First-principles data

Ni₃TiGe₂ (space group P6₃/mmc), Mn_Ti center, on 1 of 6 sublattice sites by r²SCAN => density of states within about 0.4 eV of the Fermi level 0.656 states/eV per atom, spin polarisation near the Fermi level -4.10 %, net spin moment of the cell 4.811 μB, largest spin moment on one atom 3.989 μB
PdCoAs₆ (space group C2/m), (100) surface plane, 8.4 Å thick by DFT-LDA (remark: doubtful: it includes the strain energy of another functional's geometry) => surface energy 1.04 J/m²